Compound & Space group & Case & experiment & Theory & Remark & E_vac − E_CBM [eV] \\
\hline
Ba2GeO2Te2 & P21/m & (110) surface, 9.3 Å film & - & mTASK & - & 1.03 \\
BaGaTaO5 & C2/c & (010) surface, 9.4 Å film & - & HSE06 & - & 3.31 \\
Pb3SnS3Se & R3m, #160 & (11-20) face, 10.4 Å thick layer & - & r2SCAN & doubtful: the cell's symmetry or starting geometry may have kept it from a lower structure & 3.67 \\
tellurobismuthite (dibismuth tritelluride) & - & nanosheet, thickness of 3 layers & Bi2Te3 (R-3m): electron affinity 5.2 eV & HSE06 & - & 4.43 \\
scheelite-type lutetium lithium fluoride & - & (101) face, 9.2 Å thick layer & - & OFR2 & - & 1.52 \\
Cd3ZnS3Te & Cm, #8 & (010) face, 4.1 Å thick layer & - & EV93 & - & 2.99 \\
NiSiSe & - & (100) thin film, thickness: approx. 8 Å & - & MGGAC & - & 4.82 \\
SrCaGe & F-43m, #216 & (110) face, 10.4 Å thick layer & - & PBEsol+D3(BJ) & - & 1.99 \\
Ga2AsBi & I-42d, #122 & (110) face, 6.4 Å thick layer & - & HSE06 & - & 4.32 \\
BaAl2Te4 & P4/nbm & (100) surface, 8.4 Å film & - & r2SCAN & - & 3.29 \\
CoAlCl6 & C2 & sheet, 3 layers & - & HLE17 & - & 7.40 \\
LiCrSe2 & R-3m & (11-20) surface, 14.6 Å film & - & HISS & - & 4.69 \\